detailed balance with unit sticking on rev-vdW-DF2 predicts that BCl3 on Co(0001) (remark: this method missed its lab check on binding energies) has a log10 of the desorption rate constant in s⁻¹ at 200 °C of 2.9, a log10 of the desorption rate constant in s⁻¹ at 300 °C of 5.1 and a log10 of the desorption rate constant in s⁻¹ at 400 °C of 6.6. r²SCAN+rVV10 gives a (0001) slab in vacuum with 5 cation layers cleaved from bulk wurtzite ZnO (space group P6_3mc) (bare, faces named by its polarization as cut) (remark: not checked against measurements; the film left that phase as it relaxed, and what it became depends on the search) a mean Bader charge of the cations in cation layer 1 from the face the polarization points toward of 1.27 e, a mean Bader charge of the cations in cation layer 2 from the face the polarization points toward of 1.28 e, a mean Bader charge of the cations in cation layer 3 from the face the polarization points toward of 1.28 e, a mean Bader charge of the cations in cation layer 4 from the face the polarization points toward of 1.28 e and a mean Bader charge of the cations in cation layer 5 from the face the polarization points toward of 1.27 e. detailed balance with unit sticking on r²SCAN+rVV10//rev-vdW-DF2 predicts that SiH3OC(CH3)(CHC(CH3)(O)) adsorbed on the Ir(111) surface (remark: the same calculation in rev-vdW-DF2 missed its lab check on binding energies; a lower, chelated state may have been missed) has a log10 of the desorption rate constant in s⁻¹ at 200 °C of -2.4, a log10 of the desorption rate constant in s⁻¹ at 300 °C of 1.2 and a log10 of the desorption rate constant in s⁻¹ at 400 °C of 3.8. rev-vdW-DF2//r²SCAN+rVV10 predicts that the reaction O-H* + O-Hf(NMe2)3* → (O)2Hf(NMe2)2* + HNMe2 (later ligand exchange; following O-H* + Hf(NMe2)4 → O-Hf(NMe2)3* + HNMe2; the grafted Hf is bonded to one O and one OH of the surface) on amorphous InGaZnO4 with 6.9 OH/nm² (surface cell area 1.16 nm²) (remark: r2SCAN+rVV10 missed its lab check on barriers; a lower path may exist; may be largely strain; one patch of a glass that a learned potential made; other bonds change too) has a reverse barrier from the adsorbed products of 0.75 eV and an overall energy barrier including desorption (largest rise from any state to a later one) of 0.82 eV.